DFT results

According to HSE06 on r²SCAN geometries, an O atom (bonded to 3 In and 1 Zn; 2.59 Å from the defect) at interstitial H (charge -1; as H on metal; nearest metals Zn at 1.6 Å, In at 1.9 Å, Zn at 2.4 Å, Zn at 2.7 Å and In at 2.8 Å) in In-Zn-O in the amorphous phase (In:Zn at. ratio 1:1) (remark: such values missed their lab check; a learned potential made the glass; usually not the lowest form at this charge) has an oxygen-17 quadrupolar coupling C_Q of 2.38 MHz.

According to LAK on r²SCAN geometries, an O atom (bonded to 2 In and 1 Ga; 3.45 Å from the defect) at an O vacancy (charge 0; the missing O was bonded to 3 Ga; nearest metals Ga at 1.7 Å, Ga at 1.9 Å, Ga at 2.4 Å, Ga at 2.8 Å and Zn at 3.3 Å) in InGaZnO₄ (amorphous, quench rate = 3 K/ps) (remark: such values missed their lab check; a learned potential made the glass) has an oxygen-17 quadrupolar coupling C_Q of -4.57 MHz.

According to HSE06 on r²SCAN geometries, an O atom (bonded to 2 In and 1 Ga at 1.88 to 2.21 Å) in amorphous indium gallium zinc oxide with an atomic ratio of In:Ga:Zn = 1:3:6 (defect-free, melt-quenched sample 2) (remark: such values missed their lab check; a learned potential made the glass; the sign means little, as η is near 1) has an oxygen-17 quadrupolar coupling C_Q of 2.08 MHz.

According to LAK on r²SCAN geometries, an O atom (bonded to 2 In and 1 Ga; to 2 In, 1 Ga and 1 Zn without the defect; 2.55 Å from the defect) at an O vacancy holding two H (charge 0; as two H on metals; the missing O was bonded to 2 In, 1 Ga and 1 Zn; nearest metals In at 2.1 Å, In at 2.1 Å, Ga at 2.3 Å, Zn at 2.8 Å and Ga at 3.3 Å) in amorphous indium gallium zinc oxide with an atomic ratio of In:Ga:Zn = 3:1:2 (remark: such values missed their lab check; a learned potential made the glass; includes a lasting rearrangement of the glass) has an oxygen-17 quadrupolar coupling C_Q of -2.59 MHz.

At the r²SCAN level, an O atom (bonded to 1 In and 2 Ga at 1.84 to 2.46 Å) in amorphous indium gallium zinc oxide with an atomic ratio of In:Ga:Zn = 1:4:1 (defect-free, melt-quenched sample 1) (remark: such values missed their lab check; a learned potential made the glass) shows an oxygen-17 quadrupolar coupling C_Q of -3.48 MHz and a quadrupolar asymmetry parameter η_Q of 0.62.

According to r²SCAN, an O atom (bonded to 4 In; 2.89 Å from the defect) at interstitial H (charge +1; as a hydroxyl; nearest metals In at 2.5 Å, In at 2.6 Å, In at 2.7 Å, In at 2.9 Å and In at 3.0 Å) in In-Zn-O in the amorphous phase (In:Zn at. ratio 5:1) (remark: such values missed their lab check; a learned potential made the glass) has an oxygen-17 quadrupolar coupling C_Q of 3.28 MHz and a quadrupolar asymmetry parameter η_Q of 0.57.

At the LAK on r²SCAN geometries level, an O atom (bonded to 1 In and 2 Ga; 3.69 Å from the defect) at an O vacancy holding one H (charge +1; as H on metal; the missing O was bonded to 3 Ga; nearest metals Ga at 1.8 Å, Ga at 2.2 Å, Ga at 2.3 Å, Ga at 2.8 Å and Ga at 3.4 Å) in In-Ga-O in the amorphous phase (In:Ga at. ratio 1:5) (remark: such values missed their lab check; a learned potential made the glass) shows an oxygen-17 quadrupolar coupling C_Q of 4.28 MHz.

At the HSE06 on r²SCAN geometries level, an O atom (bonded to 3 Ga; 3.01 Å from the defect) at interstitial H (charge -1; as H on metal; nearest metals Ga at 1.5 Å, Ga at 2.7 Å, In at 2.8 Å, Ga at 3.0 Å and Ga at 3.0 Å) in amorphous indium gallium zinc oxide with an atomic ratio of In:Ga:Zn = 1:2:1 (remark: such values missed their lab check; a learned potential made the glass; usually not the lowest form at this charge; includes a lasting rearrangement of the glass) shows an oxygen-17 quadrupolar coupling C_Q of 6.16 MHz.

At the HSE06 on r²SCAN geometries level, an O atom (bonded to 3 Ga and 1 Zn; 3.27 Å from the defect) at interstitial H (charge -1; as a hydroxyl; nearest metals Zn at 2.3 Å, Ga at 2.4 Å, Ga at 2.4 Å, In at 2.8 Å and In at 3.2 Å) in amorphous indium gallium zinc oxide with an atomic ratio of In:Ga:Zn = 1:3:2 (remark: such values missed their lab check; a learned potential made the glass; metals trap two of the electrons, and in HSE06 such forms are almost never as stable as charge +1; includes a lasting rearrangement of the glass) shows an oxygen-17 quadrupolar coupling C_Q of -2.78 MHz.

At the r²SCAN level, an O atom (bonded to 4 Zn; 3.75 Å from the defect) at an O vacancy holding two H (charge +2; as one H on metal and a hydroxyl; the missing O was bonded to 1 In and 3 Zn; nearest metals Zn at 1.9 Å, Zn at 1.9 Å, In at 2.4 Å, Zn at 2.5 Å and Zn at 3.0 Å) in In-Zn-O in the amorphous phase (In:Zn at. ratio 1:3) (remark: such values missed their lab check; a learned potential made the glass) shows an oxygen-17 quadrupolar coupling C_Q of 0.96 MHz and a quadrupolar asymmetry parameter η_Q of 0.04.

According to LAK on r²SCAN geometries, an O atom (bonded to 4 In at 2.15 to 2.26 Å) in amorphous In₂O₃ (defect-free, melt-quenched sample 2) (remark: such values missed their lab check; a learned potential made the glass) has an oxygen-17 quadrupolar coupling C_Q of -2.41 MHz.

According to r²SCAN with semicore states, an O atom (bonded to 3 In at 2.07 to 2.12 Å) in amorphous indium gallium zinc oxide with an atomic ratio of In:Ga:Zn = 5:1:3 (defect-free, melt-quenched sample 3) (remark: such values missed their lab check; a learned potential made the glass) has an oxygen-17 quadrupolar coupling C_Q of 4.87 MHz.

At the LAK on r²SCAN geometries level, an O atom (bonded to 3 Zn; 2.68 Å from the defect) at an O vacancy (charge +2; the missing O was bonded to 1 Ga and 2 Zn; nearest metals Zn at 2.3 Å, Zn at 2.6 Å, Zn at 2.7 Å, Zn at 2.7 Å and Ga at 3.1 Å) in Ga-Zn-O in the amorphous phase (Ga:Zn at. ratio 1:5) (remark: such values missed their lab check; a learned potential made the glass; includes a lasting rearrangement of the glass) shows an oxygen-17 quadrupolar coupling C_Q of 3.78 MHz.

At the HSE06 on r²SCAN geometries level, an O atom (bonded to 3 In and 1 Ga; to 2 In and 1 Ga without the defect; 3.72 Å from the defect) at interstitial H (charge +1; as a hydroxyl; nearest metals In at 2.7 Å, In at 2.8 Å, In at 2.9 Å, In at 3.0 Å and In at 3.1 Å) in amorphous indium gallium zinc oxide with an atomic ratio of In:Ga:Zn = 4:1:1 (remark: such values missed their lab check; a learned potential made the glass; includes a lasting rearrangement of the glass) shows an oxygen-17 quadrupolar coupling C_Q of 3.53 MHz.

According to HSE06 on r²SCAN geometries, an O atom (bonded to 3 Ga at 1.84 to 2.06 Å) in amorphous Ga₂O₃ (defect-free, melt-quenched sample 3) (remark: such values missed their lab check; a learned potential made the glass) has an oxygen-17 quadrupolar coupling C_Q of 6.01 MHz.

According to r²SCAN, an O atom (of a hydroxyl; neighbours Ga at 1.89 Å (which has 3 O), In at 2.13 Å (6 O); H at 1.008 Å; 1.01 Å from the defect) at an O vacancy holding two H (charge +2; as one H on metal and a hydroxyl; the missing O was bonded to 2 In, 1 Ga and 1 Zn; nearest metals Ga at 1.9 Å, Zn at 2.4 Å, In at 2.7 Å, In at 3.0 Å and In at 3.7 Å) in amorphous indium gallium zinc oxide with an atomic ratio of In:Ga:Zn = 3:2:1 (remark: such values missed their lab check; a learned potential made the glass) has an oxygen-17 quadrupolar coupling C_Q of 5.31 MHz and a quadrupolar asymmetry parameter η_Q of 0.62.

At the LAK on r²SCAN geometries level, an O atom (bonded to 2 In and 2 Zn; 3.73 Å from the defect) at interstitial H (charge +1; as a hydroxyl; nearest metals Zn at 2.3 Å, In at 2.6 Å, In at 2.6 Å, Zn at 2.6 Å and In at 3.0 Å) in amorphous indium gallium zinc oxide with an atomic ratio of In:Ga:Zn = 4:2:3 (remark: such values missed their lab check; a learned potential made the glass; the structure isn't a minimum in HSE06; includes a lasting rearrangement of the glass) shows an oxygen-17 quadrupolar coupling C_Q of 2.63 MHz.

At the HSE06 on r²SCAN geometries level, an O atom (bonded to 2 Ga and 1 Zn at 1.85 to 2.05 Å) in Ga-Zn-O in the amorphous phase (Ga:Zn at. ratio 1:2) (defect-free, melt-quenched sample 2) (remark: such values missed their lab check; a learned potential made the glass) shows an oxygen-17 quadrupolar coupling C_Q of 5.76 MHz.

According to HSE06 on r²SCAN geometries, an O atom (bonded to 3 In; 2.81 Å from the defect) at interstitial H (charge -1; as a hydroxyl; nearest metals In at 2.5 Å, In at 2.6 Å, In at 2.8 Å, In at 2.8 Å and Zn at 3.4 Å) in amorphous indium gallium zinc oxide with an atomic ratio of In:Ga:Zn = 10:1:1 (remark: such values missed their lab check; a learned potential made the glass; it may ionize in a larger cell; metals trap two of the electrons, and in HSE06 such forms are almost never as stable as charge +1) has an oxygen-17 quadrupolar coupling C_Q of 5.13 MHz.

According to LAK on r²SCAN geometries, an O atom (bonded to 1 In, 1 Ga and 1 Zn at 1.83 to 2.22 Å) in amorphous indium gallium zinc oxide with an atomic ratio of In:Ga:Zn = 1:1:4 (defect-free, melt-quenched sample 4) (remark: such values missed their lab check; a learned potential made the glass) has an oxygen-17 quadrupolar coupling C_Q of 4.50 MHz.

According to HSE06 on r²SCAN geometries, an O atom (bonded to 3 Ga; 3.08 Å from the defect) at interstitial H (charge -1; as a hydroxyl; nearest metals Ga at 2.4 Å, Ga at 2.4 Å, Zn at 2.9 Å, Ga at 2.9 Å and Ga at 3.3 Å) in amorphous Ga-Zn oxide (Ga:Zn = 5:1) (remark: such values missed their lab check; a learned potential made the glass; metals trap two of the electrons, and in HSE06 such forms are almost never as stable as charge +1) has an oxygen-17 quadrupolar coupling C_Q of 5.78 MHz.

According to r²SCAN, an O atom (neighbours Zn at 1.91 Å (which has 4 O), Zn at 1.95 Å (3 O), Zn at 1.98 Å (4 O), In at 2.15 Å (6 O); 2.37 Å from the defect) at an O vacancy holding one H (charge -1; as H on metal; the missing O was bonded to 2 In and 2 Zn; nearest metals Zn at 1.9 Å, Zn at 2.0 Å, In at 2.2 Å, In at 2.4 Å and Zn at 3.3 Å) in amorphous In-Zn oxide (In:Zn = 1:2) (remark: such values missed their lab check; a learned potential made the glass; it may ionize in a larger cell; metals trap two of the electrons, and in HSE06 such forms are almost never as stable as charge +1; the sign means little, as η is near 1) has an oxygen-17 quadrupolar coupling C_Q of 2.50 MHz and a quadrupolar asymmetry parameter η_Q of 0.95.

According to LAK on r²SCAN geometries, an O atom (bonded to 2 In and 2 Zn; 3.61 Å from the defect) at interstitial H (charge +1; as a hydroxyl; nearest metals Zn at 2.2 Å, Zn at 2.5 Å, In at 2.6 Å, In at 2.7 Å and Ga at 2.9 Å) in amorphous indium gallium zinc oxide with an atomic ratio of In:Ga:Zn = 5:1:6 (remark: such values missed their lab check; a learned potential made the glass) has an oxygen-17 quadrupolar coupling C_Q of 2.01 MHz.

At the r²SCAN with semicore states level, an O atom (bonded to 2 In and 1 Ga at 1.82 to 2.15 Å) in amorphous indium gallium zinc oxide with an atomic ratio of In:Ga:Zn = 3:1:1 (defect-free, melt-quenched sample 3) (remark: such values missed their lab check; a learned potential made the glass) shows an oxygen-17 quadrupolar coupling C_Q of 5.94 MHz.

At the LAK on r²SCAN geometries level, an O atom (bonded to 1 In and 2 Ga at 1.85 to 2.15 Å) in amorphous indium gallium zinc oxide with an atomic ratio of In:Ga:Zn = 2:2:1 (defect-free, melt-quenched sample 4) (remark: such values missed their lab check; a learned potential made the glass) shows an oxygen-17 quadrupolar coupling C_Q of 5.33 MHz.

According to r²SCAN, an O atom (neighbours Zn at 2.05 Å (which has 4 O), Zn at 2.06 Å (4 O), In at 2.13 Å (5 O), In at 2.38 Å (5 O); 2.29 Å from the defect) at an O vacancy holding one H (charge +1; as H on metal; the missing O was bonded to 3 In and 1 Ga; nearest metals Ga at 1.8 Å, In at 2.4 Å, In at 2.5 Å, In at 2.5 Å and Ga at 3.6 Å) in amorphous indium gallium zinc oxide with an atomic ratio of In:Ga:Zn = 2:1:2 (remark: such values missed their lab check; a learned potential made the glass) has an oxygen-17 quadrupolar coupling C_Q of -2.86 MHz and a quadrupolar asymmetry parameter η_Q of 0.57.

At the r²SCAN with semicore states level, an O atom (bonded to 3 Ga at 1.83 to 2.05 Å) (the higher in coupling of 2 such) in In-Ga-O in the amorphous phase (In:Ga at. ratio 1:1) (defect-free, melt-quenched sample 3) (remark: such values missed their lab check; a learned potential made the glass) shows an oxygen-17 quadrupolar coupling C_Q of 4.92 MHz.

At the HSE06 on r²SCAN geometries level, an O atom (bonded to 2 In and 1 Zn; 3.34 Å from the defect) at an O vacancy holding two H (charge +2; as one H on metal and a hydroxyl; the missing O was bonded to 4 In; nearest metals In at 2.1 Å, In at 2.2 Å, In at 2.7 Å, In at 3.1 Å and In at 3.5 Å) in amorphous In-Zn oxide (In:Zn = 2:1) (remark: such values missed their lab check; a learned potential made the glass) shows an oxygen-17 quadrupolar coupling C_Q of 5.40 MHz.